Computed values

With mTASK, we obtain for ScGa2AlN4 (P-42m, No. 111) a hole mass (harmonic mean over directions) of 1.425 m_e.
Calculations on Ga2B2AsPSb2 (C2, No. 5) with revTPSS (remark: doubtful: the gap is so narrow that the bands may be inverted) yield a hole mass (harmonic mean over directions) of 0.188 m_e.
With DFT-r2SCAN, we obtain for CsLuTeSe (R3m, No. 160) (remark: doubtful) a hole mass (harmonic mean over directions) of 0.432 m_e.
Calculations on Li6AsO5I (F-43m) with r2SCAN+D3(BJ)-ATM (remark: doubtful) yield a hole mass (harmonic mean over directions) of 2.821 m_e.
With MS0, we obtain for BaSr2Ga3Sn3H3 (R3, No. 146) a hole mass (harmonic mean over directions) of 0.048 m_e.
Calculations on K3La3S3TeSe2 (Cm, No. 8) with DFT-PBEsol yield a hole mass (harmonic mean over directions) of 0.729 m_e, a shear modulus (Hill average) of 20.71 GPa, a Young's modulus (Hill average) of 51.95 GPa, a highest zone-centre vibration of the computed cell of 221.8 cm⁻¹, an energy of mixing from KLaSSe and KLaSTe in the R3m structure of 4.161 meV/atom and a Poisson's ratio (Hill average) of 0.254.
Calculations on Tl2SCl4IBr (I4mm) with DFT-PBEsol yield a hole mass (harmonic mean over directions) of 0.665 m_e.
Calculations on SrHfSi2O7 (Cmcm, No. 63) with TASK (remark: doubtful) yield a hole mass (harmonic mean over directions) of 4.395 m_e.
With DFT-PBEsol, we obtain for InSb2O4Br (P4/mmm) a hole mass (harmonic mean over directions) of 0.688 m_e, a shear modulus (Hill average) of 42.61 GPa, a Young's modulus (Hill average) of 109.2 GPa, an elastic constant C11 of 182.7 GPa and an elastic constant C12 of 119.1 GPa.
Calculations on AgCuGa2SeSTe2 (P1, No. 1) with BEEF-vdW (remark: doubtful: the gap is so narrow that the bands may be inverted) yield a hole mass (harmonic mean over directions) of 0.127 m_e.
With TASK, we obtain for KSrSCl (R3m, No. 160) (remark: doubtful) a hole mass (harmonic mean over directions) of 2.413 m_e.
Calculations on AlAsGeSe (P3m1, No. 156) with rSCAN yield a hole mass (harmonic mean over directions) of 0.382 m_e.
Calculations on ZrTi2S5Se (Cm, No. 8) with r2SCAN+rVV10 (remark: doubtful: the gap is so narrow that the bands may be inverted) yield a hole mass (harmonic mean over directions) of 0.241 m_e.
Calculations on PbBe4SSe4 (I-4m2, No. 119) with DFT-PBEsol (remark: doubtful) yield a hole mass (harmonic mean over directions) of 0.430 m_e.
Calculations on Mg2Hg4Se5S (Cm, No. 8) with DFT-PBEsol (remark: doubtful: the gap is so narrow that the bands may be inverted) yield a hole mass (harmonic mean over directions) of 0.115 m_e.
With BLYP, we obtain for CaMg2Al2Se6 (P1, No. 1) a hole mass (harmonic mean over directions) of 1.655 m_e.
Calculations on ZrS2Br2 (C2/m) with r2SCAN+D3(BJ) yield a hole mass (harmonic mean over directions) of 2.491 m_e.
With DFT-HSE06, we obtain for Mg2Bi2S4IBr (Cm, No. 8) (remark: doubtful) a hole mass (harmonic mean over directions) of 1.150 m_e.
With DFT-r2SCAN, we obtain for BaSr3Li4Sb4 (C2/m) a hole mass (harmonic mean over directions) of 0.246 m_e.
With DFT-r2SCAN, we obtain for CuHg2AlS4 (I-42m, No. 121) a hole mass (harmonic mean over directions) of 3.489 m_e.
Calculations on Cd2Zn3Te5 (R3m, No. 160) with DFT (LDA) yield a hole mass (harmonic mean over directions) of 0.175 m_e.
Calculations on AuSnAs (R3m, No. 160) with DFT-PBEsol yield a hole mass (harmonic mean over directions) of 0.222 m_e, a shear modulus (Hill average) of 17.58 GPa, a Young's modulus (Hill average) of 47.04 GPa, an elastic constant C11 of 58.82 GPa and an elastic constant C12 of 18.41 GPa.
Calculations on Tl2GeCl5Br (I4mm, No. 107) with DFT-PBEsol yield a hole mass (harmonic mean over directions) of 1.064 m_e, a shear modulus (Hill average) of 9.68 GPa, a Young's modulus (Hill average) of 24.63 GPa, an elastic constant C11 of 33.35 GPa, an elastic constant C12 of 7.83 GPa and an elastic constant C13 of 13.37 GPa.
Calculations on Sr3As2 (P-3m1) with AM05 yield a hole mass (harmonic mean over directions) of 0.264 m_e.